First-principles data

Within PBE, Li2BaSi2 (I4/mmm) is found to have a volume per atom of 22.2 Å³ per atom.